crystal	space group	case	functional	mean atomic volume [Å³ per atom]
InGaAl2P4	P-4m2	3 + 3 superlattice	DFT-PBE	22.1
AgAuNi2Pd2Sn2	P3m1	1 + 1 superlattice	PET-OMat-S (machine-learned potential)	18.8